formula	space group	system	theory	result
YPdGa	Pnma	(100) surface, ending in half a plane of Y over Y and, on the other side, ending in half a plane of Y over Ga	r²SCAN	γ_avg 1.42 J/m²; mean surface stress (fxx + fyy)/2 (tension positive) 0.7 N/m
Mo₃TaW₈ (20-1) surface	C2/m, #12	a half layer of W termination above Mo and Ta and, on the other side, a half layer of W termination above W, W, W, Mo and W	r²SCAN	γ_avg 3.95 J/m²; mean surface stress (fxx + fyy)/2 (tension positive) 3.3 N/m
In₃O₂Sr₉ (10-11) surface	P-3m1, #164	Sr termination above SrIn₃ and, on the other side, Sr₆O₂ termination above Sr	r²SCAN	γ_avg 0.54 J/m²; mean surface stress (fxx + fyy)/2 (tension positive) 0.5 N/m
BiMn₇O₁₂ (11-1) surface	Cm, #8	2 O termination above Mn₄O₂ and, on the other side, 2 O termination above O and Bi	r²SCAN	γ_avg 1.04 J/m²; mean surface stress (fxx + fyy)/2 (tension positive) 2.7 N/m
full-Heusler InNi₂Sc (111) surface	-	a half layer of Ni termination above In and, on the other side, a half layer of Ni termination above Sc	r²SCAN	γ_avg 1.74 J/m²; mean surface stress (fxx + fyy)/2 (tension positive) 1.9 N/m
CFe₂La₂Si₂ (100) surface	C2/m, #12	FeSi termination above FeSi and, on the other side, La termination above C	r²SCAN	γ_avg 1.61 J/m²; mean surface stress (fxx + fyy)/2 (tension positive) 0.3 N/m
Ag₈Al₄La (110) surface	I4/mmm, #139	2 Al termination above 2 Ag and, on the other side, 2 Ag termination above 2 Ag and LaAl₂	r²SCAN	γ_avg 1.17 J/m²; mean surface stress (fxx + fyy)/2 (tension positive) 1.0 N/m
Hf₂NbSi₂ (110) surface	P4/mbm, #127	Hf termination above 2 Nb and, on the other side, Si termination above Hf₂Si₂	r²SCAN	γ_avg 2.70 J/m²; mean surface stress (fxx + fyy)/2 (tension positive) 2.5 N/m
B₃Ir₄Zn (010) surface	Pmmm, #47	Ir₂ZnB₂ termination above Ir₂B and, on the other side, Ir₂B termination above Ir₂ZnB₂	r²SCAN	γ_avg 2.54 J/m²; mean surface stress (fxx + fyy)/2 (tension positive) 1.5 N/m
L10 RhTi (100) surface	-	Ti termination above Rh and, on the other side, Rh termination above Ti	r²SCAN	γ_avg 2.33 J/m²; mean surface stress (fxx + fyy)/2 (tension positive) 2.2 N/m
AgGaSTe (101) surface	I2₁2₁2₁, #24	Te termination above Ga and, on the other side, Ag termination above S	r²SCAN+rVV10	γ_avg 0.49 J/m²; mean surface stress (fxx + fyy)/2 (tension positive) 0.1 N/m
ThCr2Si2-type Co₂LaP₂ (001) surface	-	P termination above 2 Co and, on the other side, La termination above P	r²SCAN	γ_avg 1.28 J/m²; mean surface stress (fxx + fyy)/2 (tension positive) 0.1 N/m
Mg₅Zn (001) surface	P4/mmm, #123	Mg termination above Mg, Mg and Zn and, on the other side, Mg termination above Mg and Zn	r²SCAN	γ_avg 0.76 J/m²; mean surface stress (fxx + fyy)/2 (tension positive) 0.8 N/m
AsGeLa₄Se₂ (001) surface	P2/m, #10	a half layer of La termination above GeSe, 2 La and AsSe and, on the other side, a half layer of La termination above AsSe, 2 La and GeSe	r²SCAN+rVV10	γ_avg 1.43 J/m²; mean surface stress (fxx + fyy)/2 (tension positive) -0.1 N/m
SrMnNiP2	I-4m2	(101) surface, ending in half a plane of Sr over Mn and, on the other side, ending in half a plane of Sr over Ni	r²SCAN	γ_avg 1.09 J/m²; mean surface stress (fxx + fyy)/2 (tension positive) 0.3 N/m
ε-tricobalt nitride (10-10) surface	-	Co₂N termination above 2 Co	r²SCAN	γ_avg 1.81 J/m²; mean surface stress (fxx + fyy)/2 (tension positive) 2.0 N/m
Cu₄Ga₂ScTi (101) surface	P4/mmm, #123	Cu termination above 2 Ga and, on the other side, Cu termination above ScTi	r²SCAN	γ_avg 1.80 J/m²; mean surface stress (fxx + fyy)/2 (tension positive) 2.0 N/m
AlB₈Ni₉ (111) surface	Cmcm, #63	Ni (out of Ni₃B₂) termination above Ni and, on the other side, Ni₂B₂ (out of Ni₃B₂) termination above Ni	r²SCAN	γ_avg 2.25 J/m²; mean surface stress (fxx + fyy)/2 (tension positive) 2.5 N/m
AsSb₂Se (100) surface	Cm, #8	Sb termination above Se and, on the other side, Sb termination above As	r²SCAN+rVV10	γ_avg 0.31 J/m²; cleavage energy 38.5 meV Å⁻²; mean surface stress (fxx + fyy)/2 (tension positive) -0.2 N/m
SrScSi4N7	P63mc	(0001) surface, ending in Si over SrN3 and, on the other side, ending in Sc over N	r²SCAN	γ_avg 1.95 J/m²; mean surface stress (fxx + fyy)/2 (tension positive) 0.0 N/m
MgGa2SiAs4	I-42m	(110) surface, ending in MgSiAs2 over As and, on the other side, ending in As over 2 Ga	r²SCAN	γ_avg 0.71 J/m²; energy of the lowest unoccupied surface state below the CBM 0.50 eV; mean surface stress (fxx + fyy)/2 (tension positive) 0.7 N/m
Au2MnAl	Fm-3m	(111) surface, ending in Al over Au and, on the other side, ending in Au over Mn	r²SCAN	γ_avg 1.19 J/m²; mean surface stress (fxx + fyy)/2 (tension positive) 1.4 N/m
half-Heusler AuMnSn (111) surface	-	Sn termination above Au and, on the other side, Mn termination above Au	r²SCAN	γ_avg 1.00 J/m²; mean surface stress (fxx + fyy)/2 (tension positive) -0.8 N/m
La₂Ni₃ (001) surface	Cmce, #64	Ni termination above La and, on the other side, La termination above 2 Ni	r²SCAN	γ_avg 1.19 J/m²; mean surface stress (fxx + fyy)/2 (tension positive) 1.8 N/m